Computed values

When chromium substituting for hafnium (Cr_Hf) in monoclinic HfO2 (P21/c) (charge +1, spin 1/2, about C1 symmetry, nucleus: O with 1 Cr at 2.08 Å and 3 Hf at 2.17 to 2.44 Å, 2.08 Å from the atom with the most spin) is calculated with PBEsol on HSE06 geometries, the isotropic part of the ¹⁷O hyperfine tensor is 1.80 MHz, the b(¹⁷O) in A∥ = a + 2b is 3.85 MHz, the C_Q(¹⁷O) is -3.07 MHz and the spin-up minus spin-down electron count in the atom's Voronoi cell is 0.005 electrons. We ran ωB97X-D3(BJ) on gaseous Mo(NtBu)(NH2)2 (name: diamido(tert-butylimido)molybdenum) (remark: a ground state's spin is unsure) and found that its distance from the Mo centre to the nearest ligand N atom is 1.683 Å, its center-to-ligand d_max(Mo–N) is 1.943 Å, its min ∠N-Mo-N is 112 deg and its maximum N-Mo-N angle is 135 deg. When an O atom (bonded to 1 In, 1 Ga and 1 Zn; 3.94 Å from the defect) at an O vacancy (charge +2; the missing O was bonded to 1 In and 2 Zn; nearest metals Zn at 2.2 Å, In at 2.4 Å, Zn at 3.0 Å, Ga at 3.1 Å and Ga at 3.2 Å) in InGaZnO4 in a low-density amorphous state at 5.24 g/cm³ is calculated with r2SCAN meta-GGA (remark: such values missed their lab check; a learned potential made the glass), the nuclear quadrupole coupling constant C_Q of ¹⁷O is 4.24 MHz and the η (EFG) is 0.68. When an ordered monolayer of the amine C4H11N (R-NH2 → RNH2*, R = butyl) on bare Ru(0001) surface (surface density 4.54 molecules per nm², 2 in each cell) is calculated with r²SCAN+rVV10 on rev-vdW-DF2 geometries (remark: not checked against measurements), the per-molecule reaction energy ΔE_r (from the uncoated surface and gaseous reactant, ΔE_r < 0 favorable) is -1.38 eV and the work function of the bare surface is 5.16 eV. We ran ωB97M-V//ωB97X-D3(BJ) on the gas-phase dissociation GeMe3(OPh)⁻ → GeMe2(OPh) + CH3⁻ (remark: not checked against measurements; the ion is at best metastable) and found that its dissociation energy at 0 K is 2.74 eV. When a free-standing (100) film of 6 cation layers cut from polar orthorhombic (Pca21) ZrO2 (polar axis c, with 2 HCl taken up on each face per 26 Å² cell) is calculated with PBEsol on r²SCAN+rVV10 geometries (remark: not checked against measurements), the surface energy per unit area (mean of both faces, relative to the crystal and free HCl at 0 K) is -0.12 J/m^2, the relative energy (references: bulk monoclinic P21/c and free HCl, 0 K) is 19.5 meV per cation, the relative energy of the parent bulk polymorph, referenced to bulk monoclinic P21/c is 52.3 meV per cation and the energy of adsorption on the initially bare film, per HCl (negative when energetically favoured) is -1.268 eV. We ran scalar-relativistic r²SCAN on a neutral As atom interacting with a neutral Lu atom in vacuum (head-on impact, CM-frame energies, lowest electronic state obtained) (remark: not checked against measurements) and found that its minimum approach distance at an energy of 1 eV is 1.885 Å, its minimum approach distance at an energy of 3 eV is 1.806 Å, its minimum approach distance at an energy of 10 eV is 1.631 Å, its minimum approach distance at an energy of 30 eV is 1.401 Å, its minimum approach distance at an energy of 100 eV is 1.131 Å and its minimum approach distance at an energy of 300 eV is 0.892 Å. We ran r2SCAN meta-GGA on O_i in a-In-Ga-Zn-O (In:Ga:Zn = 2:1:1) (at a site where it rests at charge 0 as a peroxide ion, with O bonded to In at 2.25 Å, In at 2.34 Å, and O bonded to In at 2.23 Å, In at 2.29 Å, In at 2.30 Å, Fermi level at the conduction band minimum, against ½O2) (remark: a learned potential made the glass; not checked against measurements, and a related check on crystals missed; a single hole may be bound too weakly; one site in one model; a lower form of another sort isn't counted) and found that its energy of formation for charge state -1 is 0.31 eV. We ran r²SCAN+rVV10 on rev-vdW-DF2 geometries on an ordered monolayer of the alkene C12H7F17 (Si-H* + R-CH=CH2 → Si-CH2CH2R*, R = 1H,1H,2H,2H-perfluorodecyl) on Si(111), with one H on each top Si atom (2.23 molecules per nm², 2 per cell) (remark: not checked against measurements) and found that its per-molecule reaction energy ΔE_r (from the uncoated surface and gaseous reactant, ΔE_r < 0 favorable) is -2.22 eV. We ran RPBE//r²SCAN+rVV10 on the reaction La(hfac)2* + Cl* + Hhfac(g) → La(hfac)3* + HCl(g) at a top La atom (originally bonded to 8 Cl) on (10-10) surface of LaCl3 (in-plane supercell area: 1.96 nm2) (remark: not checked against measurements; a state may be metastable) and found that its reaction energy of the ligand's uptake is 1.09 eV. We ran HSE06 hybrid DFT on the vacancy-aluminum pair (v_O–Al_Ti) in rutile (TiO2) (charge +2, spin 1/2, about C1 symmetry, nucleus: Ti with 6 O at 1.86 to 2.08 Å, 4.31 Å from the atom with the most spin) and found that its atomic d spin population ρ_d (PAW sphere) is 0.001 electrons. We ran r2SCAN meta-GGA on orthorhombic Ba3Al2Sn2 (Immm) (r²SCAN geometry, a < b < c setting) and found that its ballistic-limit conductance per cross-sectional area, current crossing the (001) plane is 0.0456 ×10¹⁵ S/m², its ballistic-limit conductance per cross-sectional area, current crossing the (100) plane is 0.196 ×10¹⁵ S/m², its ballistic-limit conductance per cross-sectional area, current crossing the (010) plane is 0.149 ×10¹⁵ S/m², its ballistic-limit conductance per cross-sectional area, current crossing the (110) plane is 0.188 ×10¹⁵ S/m², its ballistic-limit conductance per cross-sectional area, current crossing the (101) plane is 0.192 ×10¹⁵ S/m² and its ballistic-limit conductance per cross-sectional area, current crossing the (011) plane is 0.145 ×10¹⁵ S/m².